Within DFT-PBE, orthorhombic Ca₂Co₅C₄ [Fmmm] is found to have a formation energy of 0.00 eV/atom.